{"formula": "β-trigermanium tetranitride", "case": "+2.4% shear strain between [1-100] and [11-20]", "xc": "hybrid DFT (HSE06)", "theoretical smallest direct gap [eV]": 3.749}
{"formula": "trigonal ZrSiC2", "sg": "#156", "xc": "AM05", "hole mass (harmonic mean over directions) [m_e]": 0.358}